{"formula": "hexagonal HCdSCl", "sg": "P6_3mc, no. 186", "xc": "PBE", "volume per atom [Å^3/atom]": 22.4}
{"formula": "monoclinic VPtS4", "sg": "P2/m, no. 10", "case": "at 6 GPa", "xc": "PBE", "density of states within about 0.2 eV of the Fermi energy [states/eV per atom]": 0.434, "spin polarization near E_F [%]": 69.12, "maximum spin magnetic moment on a single atom [μB]": 1.120}
{"formula": "rhombohedral STO", "sg": "R3m, no. 160", "xc": "HSE06", "calculated band gap E_g [eV]": 3.37, "observed": "SrTiO3 (perovskite, Pm-3m): band gap = 3.1 eV (indirect)"}
{"formula": "Sn2HfZrO6", "sg": "P4/mmm", "xc": "PBEsol", "formation energy [eV per atom]": -2.47}
{"formula": "rhombohedral cobalt aluminide", "sg": "R-3m, no. 166", "xc": "rev-vdW-DF2", "volume per atom [Å^3/atom]": 12.1}
{"formula": "Ta2NbN3", "sg": "P-6m2", "xc": "PBE", "density of states within about 0.2 eV of the Fermi energy [states/eV per atom]": 0.052}
{"formula": "β-Ga2O3", "sg": "C2/m", "case": "+3% biaxial strain in the (100) plane", "xc": "PBEsol", "d_max from Ga to its first coordination shell [Å]": 2.136, "out-of-plane strain normal to (100) [%]": -3.598}
{"formula": "hcp tin", "xc": "BLYP", "density of states within about 0.2 eV of the Fermi energy [states/eV per atom]": 0.643}
{"formula": "orthorhombic MnFeNi", "sg": "Imm2, no. 44", "case": "+1.2% biaxial strain in the (001) plane", "xc": "MACE-MPA-0 (machine-learned potential)", "volume per atom [Å^3/atom]": 11.5}
{"formula": "Sr2HfSnO6", "sg": "Fm-3m", "xc": "PBEsol", "remark": "without LO-TO splitting", "ω_max(Γ) [cm⁻¹]": 841}
{"formula": "tetragonal NaPb2LaTi4O12", "sg": "P-42m, no. 111", "xc": "PBE", "lattice parameter a [Å]": 5.539, "length of lattice vector c [Å]": 7.921, "ρ_calc [g/cm^3]": 6.559, "⟨d_NN⟩ [Å]": 2.098}
{"formula": "proustite silver thioarsenite", "case": "-3.6% biaxial strain in the (0001) plane, other dimensions held", "xc": "PBE", "remark": "doubtful", "conduction-band effective mass [m_0]": 0.38}
{"formula": "trigonal Pt5SSe6Te3", "sg": "P3m1, no. 156", "case": "+0.5% biaxial strain in the (0001) plane", "xc": "r2SCAN+D3(BJ)", "density of states within about 0.4 eV of the Fermi energy [states/eV per atom]": 0.320, "E_strain [meV/atom]": 0.614, "average in-plane stress (σ_xx + σ_yy)/2 (tensile > 0) [GPa]": 0.674}
{"formula": "tetragonal VWGe2Si2", "sg": "P4/mmm, no. 123", "case": "-2% biaxial strain in the (001) plane", "xc": "r2SCAN", "calculated band gap E_g [eV]": 0.00}
{"formula": "hexagonal Zr6CoAl2", "sg": "P-62m, no. 189", "case": "+1.5% uniaxial strain along [11-20]", "xc": "PBEsol", "E_strain [meV/atom]": 2.055, "stress along the uniaxial loading direction (positive for tension) [GPa]": 2.253}
{"formula": "orthorhombic InGa2AlSb4", "sg": "Pmm2, no. 25", "xc": "GW (G0W0@PBE)", "calculated band gap E_g [eV]": 0.70}